DFT results

compound	symmetry	case	method	remark	result
aqueous process yielding P(O)(OH)2(OInCl2(H2O)) + AsH3 from H3PO4 + InCl2(AsH2)(H2O)	-	1 M in pure H2O, no dissociation, no explicit solvent waters	DLPNO-CCSD(T)/CBS//B3LYP-D4 plus ωB97M-V/SMD solvation	checked against only a few measurements	Gibbs energy of reaction at 25 °C 8.5 kJ/mol
an isolated pair of neutral P and Sn atoms	-	lowest electronic state found, head-on collision, by centre-of-mass energy	scalar-relativistic CCSD(T)	not checked against measurements	distance of closest approach (at 1 eV) 1.801 Å; distance of closest approach (at 3 eV) 1.720 Å; distance of closest approach (at 10 eV) 1.555 Å; distance of closest approach (at 30 eV) 1.328 Å; distance of closest approach (at 100 eV) 1.038 Å; distance of closest approach (at 300 eV) 0.800 Å
zinc selenide	F-43m	γ-line for a rigid shift of 1/2[1-10] on the (111) plane, glide set	HSE06 on r2SCAN geometries	not checked against measurements	unstable stacking fault energy (also relaxed sideways) 708 mJ/m²
Pca2₁ Hf0.5Zr0.5O2 with 12.5% Ce on the cation sites	-	(001)-oriented film, ε = +2% (biaxial), one Hf14Zr14Ce4O64 special quasirandom structure, monodomain, x1 along the long cell axis, x3 along P referenced to fluorite	LDA	not checked against measurements	elastic constant C11 299 GPa; elastic constant C22 369 GPa; elastic constant C33 341 GPa; elastic constant C23 125 GPa; elastic constant C13 104 GPa; elastic constant C12 109 GPa
bare Ir(111) slab	-	C atom (bonded to 3 H and Al, and to Ir of the surface) of intact adsorbed AlMe2Cl, adsorption density 0.98 nm⁻²	PBEsol ΔSCF on r2SCAN+rVV10 geometries	its lab check passed, but had no case like this; partly dissociated, with a bond stretched by over 18%	core-level C 1s binding energy (from the Fermi level, calibrated to one measured line) 283.65 eV
a-SiO2 (1 OH : 6 Si) with a single Ru interstitial	-	averaged over cells with only the lowest-energy site of each counted	r2SCAN+rVV10 on r2SCAN geometries	not checked against measurements; the glass is a bond-switching model; inside a band	transition level above valence band (+3/+2) -0.44 eV
ZnEt2 adsorbed on Si0.5Ge0.5(100)-(2×1), with one Cl on each dimer atom	-	0.82 intact molecules per nm²	rev-vdW-DF2//r2SCAN+rVV10	not checked against measurements; one random arrangement of the alloy; at best metastable, as a reacted form is lower in r2SCAN+rVV10	adsorption energy (negative if bound) -0.35 eV
SrF2(111) surface	-	reaction Sr* + 2 F* + H2(g) → Sr vacancy + SrHF(g) + HF(g) at a top Sr atom (originally bonded to 7 F), simulation cell with a 1.29 nm² cross-section parallel to the surface	rev-vdW-DF2//r2SCAN+rVV10	r2SCAN+rVV10 missed its lab check on which materials etch	overall reaction energy per atom removed 8.43 eV
C2H5* dissociation to CH3CH* + H* on the Al3Sc(111) surface exposing both Al and Sc	-	-	r2SCAN+rVV10//rev-vdW-DF2	the same calculation in rev-vdW-DF2 missed its lab check	activation barrier from the adsorbed reactant 0.94 eV
glassy Si2N2O	-	reaction Si-N + H2O → Si-OH + H-N of one molecule with one Si-N bond, one site chosen for a low-lying product: 1.87 Å bond, attacked Si with 1 O and 3 N neighbors, leaving N with 3 Si neighbors, angles to the bond 89° and 153°	r2SCAN+rVV10	this method missed its lab check on reaction energies; a learned potential made the glass	free energy of reaction (each gas at 1 bar, 25 °C) -1.38 eV; free energy of reaction (each gas at 1 bar, 400 °C) -0.73 eV; free energy of reaction (each gas at 1 bar, 900 °C) 0.09 eV
amorphous In-Ga-Zn-O (In:Ga:Zn = 2:2:1)	-	14 Zn atoms, pristine structure from quench run 8	r2SCAN with semicore states	such values missed their lab check; a learned potential made the glass	mean size of the quadrupole coupling C_Q of ⁶⁷Zn (over all) 22.6 MHz; mean size of the quadrupole coupling C_Q of ⁶⁷Zn (over the 11 bonded to 4 O) 22.2 MHz; mean size of the quadrupole coupling C_Q of ⁶⁷Zn (over the 3 bonded to 5 O) 24.0 MHz
graphite(0001) surface	-	one impact of a neutral 30 eV Ar atom, impact along the surface normal, target point offset 0.1 Å from the center of the largest top-layer opening, initial lateral distances 1.32 and 1.36 Å to top C atoms, substrate temperature 0 K, depths referenced to the highest host atom, positive inward	r2SCAN molecular dynamics	one trajectory, not a mean	depth of the projectile (at 1.1 fs) -3.17 Å; depth of the projectile (at 6.5 fs) -2.52 Å; depth of the projectile (at 12 fs) -1.87 Å; depth of the projectile (at 18.4 fs) -1.24 Å; depth of the projectile (at 20 fs) -1.12 Å; depth of the projectile (at 43.9 fs) -1.00 Å
amorphous Ga2O3	-	O atom (bonded to 3 Ga at 1.83 to 2.02 Å), defect-free, quenched sample 1	HSE06 on r2SCAN geometries	such values missed their lab check; a learned potential made the glass	quadrupole coupling C_Q of ¹⁷O 5.10 MHz
β-Si3N4(0001) with 6.0 NH2/nm² and 6.0 NH/nm²	-	band of the antisymmetric Si-N stretch of NH bonded to two Si (one mode per cell) at the reacting site before the step N-H* + Hf(NEtMe)4 → N-Hf(NEtMe)3* + HNEtMe, cell covering 1.5 square nanometres	r2SCAN+rVV10	such values missed their lab check in r2SCAN+rVV10; less sure, as it couples to atoms that were held	harmonic wavenumber 947 cm-1
the reaction Ti(NH2)F2* → Ti(NH)F2* + H* on N/Ti-terminated TiN(100)	-	-	harmonic transition-state theory on rev-vdW-DF2	this method missed its lab check on barriers	log10 of the forward rate constant in s⁻¹ (200 °C) 4.6; log10 of the forward rate constant in s⁻¹ (300 °C) 6.0; log10 of the forward rate constant in s⁻¹ (400 °C) 7.0; log10 of the backward rate constant in s⁻¹ (300 °C, per site at unit coverages) 8.2
otherwise clean 2×1-reconstructed Si(001) under an in-plane strain of −3.0%	-	reaction H* + H* → H2(g) (recombinative desorption) at neighbouring atoms of two dimers in one row (Si-H and Si-H), cell cross-section 2.22 nm² parallel to the surface	transition-state theory on r2SCAN+rVV10	this method missed its lab check on barriers; a state with two lone dangling bonds may have a lower, spin-polarized form	log10 of the rate constant of crossing the barrier in s⁻¹ (400 °C) -1.4; log10 of the rate constant of crossing the barrier in s⁻¹ (600 °C) 2.0; log10 of the rate constant of crossing the barrier in s⁻¹ (800 °C) 4.1; log10 of the rate constant of crossing the barrier in s⁻¹ (1000 °C) 5.6